First-principles data

* low-density a-InGaZnO4 (ρ = 4.75 g/cm³), Zn atom (bonded to 4 O at 1.91 to 2.09 Å), melt-quench model no. 7, without defects: HSE06 on r2SCAN geometries (remark: such values missed their lab check; a learned potential made the glass; the sign means little, as η is near 1) zinc-67 quadrupolar coupling C_Q 24.8 MHz
* bare MgO(100), surface Mg atom (bonded to 5 O, and to S of the adsorbate; 0.1 Å above the adsorbate-free surface's top heavy atom) beside reacted H2S (split into SH (on Mg) and H (on O)), coverage 0.71 per nm²: r2SCAN ΔSCF on r2SCAN+rVV10 geometries (remark: its lab check passed, but had no case like this; other products may be lower) XPS chemical shift of Mg 2p3/2 from the substrate component 0.55 eV, Mg 2p3/2 CLS in the initial-state approximation, relative to the substrate peak 0.43 eV, final-state contribution to the Mg 2p3/2 core-level shift relative to the substrate peak 0.12 eV
* dissociative ionization of gaseous HNC into CN + H⁺ + 2 e⁻ by electron impact, parent molecule: hydrogen isocyanide: B2GP-PLYP-D3(BJ)//ωB97X-D3(BJ) (remark: this method's mean absolute error is over its lab check's limit) reaction threshold energy from thermochemistry at 0 K 18.43 eV
* zinc-blende InP [F-43m], vacancy of In, in its lowest form at each charge: DD-r2SCAN lowest principal value of the defect elastic dipole, q = -2, Fermi energy at the valence-band maximum (expansion positive) -9.9 eV, median eigenvalue of P_ij for q = -2 and E_F = E_v (positive = lattice expansion) -5.7 eV, most positive principal value of the elastic dipole tensor for charge state -2, Fermi level pinned at the VBM (positive for an expansive defect) -5.7 eV
* bare anatase TiO2(101), ordered monolayer of the thiol C12H26S (R-SH → RS* + H*, R = dodecyl, H* on a surface anion): r2SCAN+rVV10 on rev-vdW-DF2 geometries (remark: not checked against measurements; a small difference, which magnifies errors; at one density or more, protons moved, so the layer isn't quite the equation's product) ΔE_rxn per additional molecule for a coverage change from 2.58 to 3.45 nm⁻² (exothermic if negative) -1.5 eV, ΔE_rxn per additional molecule for a coverage change from 3.45 to 5.17 nm⁻² (exothermic if negative) -1.9 eV
* zincite (ZnO), N in an interstitial position, charge +1, spin 1, about Cs symmetry, nucleus: O with 4 Zn at 1.91 to 1.99 Å, 3.75 Å from the atom with the most spin, mean of 2 alike: HSE06 hybrid DFT a_iso(¹⁷O) -1.92 MHz, ¹⁷O axial hyperfine parameter b with A∥ = a + 2b -0.71 MHz, ¹⁷O C_Q -1.14 MHz, quadrupolar asymmetry parameter η_Q 0.72, Voronoi atomic spin population ρ 0.006 electrons, site-projected net spin of p character (PAW sphere) 0.005 electrons
* CH3CHCH3* dissociation into CH3CCH3* and H* on the Si-terminated C49-TiSi2(021) surface (a < c < b): harmonic transition-state theory on optB88-vdW//rev-vdW-DF2 (remark: the same calculation in rev-vdW-DF2 missed its lab check on barriers; the saddle has no imaginary mode on a rigid slab) log10 k_fwd (s⁻¹) at 200 °C 2.6, log10 k_fwd (s⁻¹) at 300 °C 4.3, log10 k_fwd (s⁻¹) at 400 °C 5.5, log₁₀(k_−1/s⁻¹), reverse step, per site with θ = 1 for each reacting adsorbate, T = 300 °C 8.9
* CO2 adsorbed on Si0.5Ge0.5(100)-(2×1), with one Cl on each dimer atom, coverage 0.82 per nm², intact: ωB97M-V//r2SCAN+rVV10 (remark: not checked against measurements; one random arrangement of the alloy) binding energy to the surface (negative if bound) -0.15 eV
* rutile TiO2 with 1 V for Ti and 1 N for O in 8 formula units, lowest arrangement found, stress-free, space group Cm, the ideal rutile cell's axes a ≤ b: DFT-LDA (remark: not checked against measurements; undoped rutile TiO2 comes out much too soft; includes local shifts around the defects) mean Ti polar displacement along the a axis 0.002 Å, polar displacement parallel to b averaged over titanium sites 0.002 Å, c component of the average Ti polar displacement 0.064 Å
* β-Si3N4 (0001) facet functionalized with NH2 at 6.0/nm² and NH at 6.0/nm², Cl atom (in Cl4H5HfN3Ta; bonded to Ta; Cl-Ta 2.42 Å; one of 3 alike) of the adsorbed product of the step Hf-N-H* + TaCl5 → Hf-N-TaCl4* + HCl (earlier: HfCl4 binds at N-H and loses Cl as HCl, then NH3 replaces the grafted group's Cl with NH2, releasing HCl (three times)), surface concentration Γ = 0.67 nm⁻²: PBEsol ΔSCF on r2SCAN+rVV10 geometries (remark: its lab check passed, but had no case like this; the product may have lower forms) E_B(Cl 2p3/2) (adsorbate-free surface E_vac = 0, calibrated to one experimental line) 202.01 eV
* initially clean, siloxane-terminated α-quartz SiO2(0001) surface after adsorption of 4.9 HF molecules per nm², reaction HF(g) → HF(surface, split or whole), 1.44 nm² surface cell: rev-vdW-DF2//r2SCAN+rVV10 (remark: not checked against measurements; a rebuilt layer, which a real surface needn't reach) average ΔE of reaction over the coverage range from zero to the present coverage -1.34 eV, ΔE_r averaged over the coverage interval starting at 3.5 nm⁻² and ending at this coverage -1.52 eV
* diamond cubic Si, complex formed by a substitutional Al impurity and Fe in an interstitial position, charge +1, spin 2, about Cs symmetry, nucleus: Si with 4 Si at 2.34 to 2.41 Å and 1 Fe at 2.47 Å, 2.47 Å from the atom with the most spin, mean of 2 alike: r2SCAN on HSE06 geometries (remark: the isotropic part lacks core polarization) ²⁹Si isotropic hyperfine coupling constant 0.21 MHz, ²⁹Si anisotropic HFCC A_aniso (A∥ = A_iso + 2A_aniso) 1.15 MHz